r²SCAN predicts that rhombohedral intermetallic Sc$_{2}$Zn$_{15}$Ga$_{2}$ [#166] has a heat of formation of -0.20 eV/atom.
r²SCAN gives orthorhombic intermetallic Fr$_{3}$LiPb$_{4}$ [#63] a heat of formation of -0.36 eV/atom.
r2SCAN+rVV10 gives ScIBr [P21/m] a heat of formation of -1.54 eV/atom.
r2SCAN+rVV10 predicts that monoclinic HoPaS$_{4}$ (holmium protactinium sulfide) [#10] has a heat of formation of -2.00 eV/atom.
When Tl5Se2I (I4/mcm) is measured, the formation enthalpy is -345.3 kJ/mol (298 K, EMF). r2SCAN+rVV10 gives tetragonal Tl$_{5}$Se$_{2}$I [#140] a heat of formation of -0.51 eV/atom.
r²SCAN gives KHgRu2O8 [P-1] a heat of formation of -0.92 eV/atom.
r²SCAN gives monoclinic K$_{2}$AgP$_{4}$O$_{12}$ [#9] a heat of formation of -2.16 eV/atom.
r2SCAN+rVV10 gives RbLi2PSe4 [I-42m] a heat of formation of -0.95 eV/atom.
r2SCAN+U gives orthorhombic iron orthotantalate (FeTaO$_{4}$) [#65] a heat of formation of -2.56 eV/atom.
r2SCAN+U gives CaCuTeO5 [C2/c] a heat of formation of -1.71 eV/atom.
r²SCAN gives tetragonal intermetallic Zr$_{4}$AgZn$_{5}$ [#123] a heat of formation of -0.25 eV/atom.
r²SCAN gives trigonal Ba$_{3}$Yb$_{2}$MoO$_{9}$ (barium ytterbium molybdenum oxide) [#164] a heat of formation of -3.07 eV/atom.
r²SCAN predicts that triclinic La$_{5}$MgIr$_{3}$O$_{16}$ (lanthanum magnesium iridium oxide) [#2] has a heat of formation of -2.52 eV/atom.
r²SCAN gives Nb2RuIr [P4/mmm] a heat of formation of -0.38 eV/atom.
r²SCAN gives monoclinic BiCuF$_{5}$ (bismuth copper fluoride) [#15] a heat of formation of -2.22 eV/atom.
r²SCAN predicts that cubic Zr$_{3}$Ni$_{3}$Sb$_{4}$ (zirconium nickel antimonide) [#220] has a heat of formation of -0.72 eV/atom.
r2SCAN+U predicts that monoclinic Ba$_{3}$V$_{4}$(PO$_{4}$)$_{6}$ [#4] has a heat of formation of -2.82 eV/atom.
r²SCAN predicts that trigonal AcPdSbH [#156] has a heat of formation of -0.97 eV/atom.
r²SCAN predicts that tetragonal intermetallic Sr$_{2}$CaZn [#123] has a heat of formation of -0.09 eV/atom.
r²SCAN predicts that orthorhombic Ca$_{3}$Fe$_{2}$Ge$_{7}$ (calcium iron germanide) [#65] has a heat of formation of -0.29 eV/atom.
r²SCAN predicts that orthorhombic intermetallic Ti$_{5}$WRu$_{6}$ [#71] has a heat of formation of -0.65 eV/atom.
r²SCAN predicts that Zr2MoGa [P4/mmm] has a heat of formation of -0.34 eV/atom.
r2SCAN+rVV10 predicts that monoclinic HfNbS$_{4}$ (hafnium niobium sulfide) [#12] has a heat of formation of -1.45 eV/atom.
r²SCAN predicts that trigonal NaPuBe$_{2}$H$_{8}$ (sodium plutonium beryllium hydride) [#147] has a heat of formation of -0.31 eV/atom.
r²SCAN predicts that orthorhombic MnFe$_{14}$Si (manganese iron silicide) [#65] has a heat of formation of -0.03 eV/atom.
r²SCAN gives Y4SnCSb [Cmcm] a heat of formation of -0.91 eV/atom.
r2SCAN+rVV10 gives monoclinic AlTeBr [#12] a heat of formation of -0.85 eV/atom.
r²SCAN gives BaRhInSn [R3m] a heat of formation of -0.56 eV/atom.
In experiments on MoOCl2 (C2/m), the formation enthalpy is -126 kcal/mol (298 K). r2SCAN+U+rVV10 predicts that MoOCl2 [Cm] has a heat of formation of -1.38 eV/atom.
r²SCAN predicts that triclinic La$_{2}$Sb$_{2}$O$_{7}$ [#1] has a heat of formation of -2.54 eV/atom.
r²SCAN gives huntite-type LuAl$_{3}$(BO$_{3}$)$_{4}$ a heat of formation of -3.07 eV/atom.
r2SCAN+rVV10 gives Pb5InBr11 [C2/m] a heat of formation of -0.94 eV/atom.